According to r2SCAN+U+rVV10 shifted to the HSE06 gap, KBiNiBr6 (space group P312) has a n(0) of 2.00, a high-frequency dielectric constant of 4.01, a refractive index at a wavelength of 589 nm of 2.08, a birefringence Δn at long wavelengths of 0.079, a birefringence at 589 nm of 0.094 and a reciprocal dispersive power of 17. According to r²SCAN, Ce3(BO3)S3 (space group P-1, #2) has an average Bader volume of Ce of 19.1 Å³, an average Bader volume of B of 1.6 Å³, an average Bader volume of O of 14.4 Å³ and an average Bader volume of S of 27.9 Å³. According to r2SCAN+U, K2Co3(SO4)3(OH)2·2H2O (space group Cmc21, #36) has a principal EFG component V_zz at the K site of 1.46 ×10²¹ V/m², an EFG asymmetry (K) of 0.37, an absolute value of the nuclear quadrupole coupling constant of potassium of 2.13 MHz and a highest K NQR frequency of 1.09 MHz. According to r²SCAN, Cs3KCa2F9 (space group P-3m1, #164) has an enthalpy of formation of -3.2 eV/atom. At the r2SCAN+rVV10 level, InHfTe2 (space group P-3m1) shows a shear modulus of elasticity of 20.3 GPa, a modulus of elasticity in tension of 51.8 GPa, a Poisson's ratio (μ) of 0.27, a mass density of 7.75 g/cm³, an incompressibility K of 38.0 GPa and an A^U of 0.44. According to r²SCAN, IrNb4S8 (space group P63/mmc, #194) has a shortest Ir–S bond length of 2.40 Å and a shortest Nb–S bond length of 2.44 Å. According to r²SCAN, Mg2Au3Zn4 (space group C2/m) has an enthalpy of formation of -0.3 eV/atom. At the r2SCAN+U level, WO(PO4) (space group P212121, #19) shows a bulk modulus of 64 GPa.